Calculated properties

According to RPBE, the C_2O≡Si• center near the SiO₂/3C-SiC(001) interface (0.7 Å into the 3C-SiC from interface 1, total charge 0, reaction: Si• + H2 → Si-H + H) (remark: one path at one site in one model; the end is hardly a minimum; the same calculation in HSE06 missed its lab check) has an EFS relative to neutral DB + H₂(g) of 1.50 eV.